Simulation summary

According to HSE03, a neutral Zn vacancy (site 4 of 4) in MgZn2Te3 in P3m1 (36-atom cell) (remark: doubtful: the moment doesn't fit the electron count, so bands are partly filled on this k-mesh) has a theoretical widest band gap in the vicinity of the Fermi level of 1.623 eV, a theoretical E_LUMO − E_HOMO of 0.000 eV, a total spin moment m_s of the cell of 0.986 μ_B and a max. atomic spin moment m_s of 0.275 μ_B.
At the HSE06 level, Mg2TeS in P-4m2 shows a theoretical widest band gap in the vicinity of the Fermi level of 2.463 eV and a theoretical E_LUMO − E_HOMO of 2.463 eV.
According to PBEsol, Te_{Bi}⁰ in GeBiSbTe4 in R3m (28-atom cell) has a theoretical widest band gap in the vicinity of the Fermi level of 0.207 eV and a theoretical E_LUMO − E_HOMO of 0.000 eV. Experiment gives undoped GeBiSbTe4 (trigonal, R-3m) a band gap of 0.2 eV.
According to HSE06, Zr_{Sn} in a sheet of SnSe2 (tin(IV) selenide) (1 in 12) has a theoretical widest band gap in the vicinity of the Fermi level of 1.244 eV and a theoretical E_LUMO − E_HOMO of 1.244 eV.
According to HSE06@PBE, Zn2SnGeO6 in R3 has a theoretical widest band gap in the vicinity of the Fermi level of 3.245 eV and a theoretical E_LUMO − E_HOMO of 3.245 eV.
At the HSE06 level, LiMnNbO4 in P4_322 shows a theoretical widest band gap in the vicinity of the Fermi level of 3.656 eV, a theoretical E_LUMO − E_HOMO of 3.656 eV and a max. atomic spin moment m_s of 4.547 μ_B.
At the PBEsol0 level, a neutral Te-on-Cd antisite in CdZnTe2 in P-4m2 (32-atom cell) (remark: doubtful: the step to a band edge, which was taken from another method's bands, may not hold here) shows a theoretical widest band gap in the vicinity of the Fermi level of 2.228 eV and a theoretical E_LUMO − E_HOMO of 2.228 eV.
According to mBJ, Mg2TiSiO6 in R3 has a theoretical widest band gap in the vicinity of the Fermi level of 4.609 eV and a theoretical E_LUMO − E_HOMO of 4.609 eV.